AgNbSe3 (Cmcm), (100) surface, 3.5 Å film
functional: HSE06
remark: doubtful: it includes the strain energy of another functional's geometry
surface energy per unit area: 0.43 J/m2

Pu2Pd2In (P4/mbm), (101) surface, 6.9 Å film
functional: LDA
remark: not the ground state; doubtful: it includes the strain energy of another functional's geometry
surface energy per unit area: 1.48 J/m2

GdF3 (Pnma), (100) surface, 9.8 Å film
functional: SevenNet-l3i5 (machine-learned potential)
surface energy per unit area: 0.87 J/m2

Pt₅Cu₂Ga(100) (Pbam), 5.4 Å slab
functional: BEEF-vdW
remark: doubtful: it includes the strain energy of another functional's geometry
surface energy per unit area: 1.74 J/m2

Ba₂SrWO₆(010) (C2/m), 6.0 Å slab
functional: rMS-RPBEl
remark: doubtful: it includes the strain energy of another functional's geometry
surface energy per unit area: 0.64 J/m2

In₂SbSe(110) (P4/mmm), 5.9 Å slab
functional: PBEsol
surface energy per unit area: 0.25 J/m2

Ta₃Ag₂(110) (I4/mmm), 9.5 Å slab
functional: EAM (force field)
surface energy per unit area: 1.52 J/m2

BaMnCoP₂(100) (I4̄m2), 5.7 Å slab
functional: PBEsol
surface energy per unit area: 1.58 J/m2

Ir₃Zn₂(101̄1) (R3̄m), 7.1 Å slab
functional: SOGGA
remark: doubtful: it includes the strain energy of another functional's geometry
surface energy per unit area: 2.65 J/m2

AuIn₂SnBi(112̄0) (P3m1), 6.8 Å slab
functional: PBEsol
surface energy per unit area: 0.50 J/m2

CsHgTlCl₆(112̄0) (P312), 3.4 Å slab
functional: GAM
remark: doubtful: it includes the strain energy of another functional's geometry
surface energy per unit area: 0.07 J/m2

Fe₂Pd₆Ag(001) (C2/m), 7.6 Å slab
functional: LDA
remark: doubtful: it includes the strain energy of another functional's geometry
surface energy per unit area: 2.47 J/m2

Hf₃Zr₂CN₄(110) (I4mm), 6.8 Å slab
functional: r²SCAN
surface energy per unit area: 1.59 J/m2

rock-salt SnSe (Fm-3m), (110) surface, 8.4 Å film
functional: optB88-vdW
surface energy per unit area: 0.34 J/m2

IrCo₄Ni₃(112̄0) (P3m1), 6.3 Å slab
functional: HSE06
remark: doubtful: it includes the strain energy of another functional's geometry
surface energy per unit area: 1.96 J/m2

Pt₄PdCu₄(110) (I4/mmm), 11.3 Å slab
functional: PBEsol
surface energy per unit area: 2.13 J/m2